hydroxylated (0001) surface of hexagonal La2O3 with 10.0 OH groups per nm², surface O atom (bonded to 3 La, and to Si of the adsorbate; 0.1 Å below the adsorbate-free surface's top heavy atom) beside reacted SiMe3Cl (split into C3H9Si (on O) and Cl (on La)), θ = 0.83 nm⁻² by PBEsol ΔSCF on r2SCAN+rVV10 geometries (remark: its lab check passed, but had no case like this; one of several forms of this termination; the surface is metastable, as it has a lower form; other products may be lower; a little less sure, as it converged slowly) -> binding energy Eb of the oxygen 1s level with respect to the vacuum level of the surface without adsorbates (calibrated to one measured line) 533.86 eV
amorphous HfO2 surface at a coverage of 6.7 OH per nm², O atom (bonded to C, and to Hf of the surface; accepting an H bond from O) of intact adsorbed HCHO, θ = 0.84 nm⁻² by HSE06 ΔSCF on r2SCAN+rVV10 geometries (remark: its lab check passed, but had no case like this; one small patch, and a learned potential made the glass; at best metastable, as a reacted form is lower; a bond of the surface opens) -> binding energy Eb of the oxygen 1s level with respect to the vacuum level of the surface without adsorbates (calibrated to one measured line) 536.09 eV, oxygen 1s core-electron binding energy shift (ΔCEBE) from the same level in the substrate 1.74 eV
α-cristobalite SiO2(101) slab with single (Q3) silanols at a coverage of 4.9 nm⁻², O atom (in C4H10GaO3; bonded to 2 O) of the adsorbed product of the step O-GaEt2* + O3 → O-GaEt(CH2CH2-OOOH)* (earlier: GaEt3 binds at O-H and loses Et as C2H6), θ = 0.61 nm⁻² by PBEsol ΔSCF on r2SCAN+rVV10 geometries (remark: its lab check passed, but had no case like this; the product may have lower forms; less sure, as electrons probably drifted into a level that the hole pulls down) -> binding energy Eb of the oxygen 1s level with respect to the vacuum level of the surface without adsorbates (calibrated to one measured line) 540.45 eV, oxygen 1s core-electron binding energy shift (ΔCEBE) from the same level in the substrate 2.51 eV
hydroxylated (0001) surface of α-Al2O3 with OH coverages of 5.1 nm⁻² (terminal) and 5.1 nm⁻² (bridging), surface O atom (bonded to 3 Al; 2.4 Å below the adsorbate-free surface's top heavy atom) beside reacted HCl (split into Cl (with no bond to the surface) and H (on O)), θ = 0.73 nm⁻² by PBEsol ΔSCF on r2SCAN+rVV10 geometries (remark: its lab check passed, but had no case like this; other products may be lower) -> binding energy Eb of the oxygen 1s level with respect to the vacuum level of the surface without adsorbates (calibrated to one measured line) 536.19 eV, oxygen 1s core-electron binding energy shift (ΔCEBE) from the same level in the substrate -0.32 eV